First-principles data

We ran transition-state theory on RPBE with PBEsol's prefactor on a single Cu adatom at a close-packed step on Cu(100) with Mn in every other edge site (remark: the same calculation in r2SCAN+rVV10 missed its lab check on barriers; the added element's arrangement is assumed) and found that its rate per path of hopping on the terrace (25 °C) is 6400 s⁻¹, its rate per path of hopping on the terrace (100 °C) is 370000 s⁻¹, its rate per path of hopping on the terrace (250 °C) is 3.8e+07 s⁻¹ and its rate per path of hopping on the terrace (400 °C) is 4.9e+08 s⁻¹.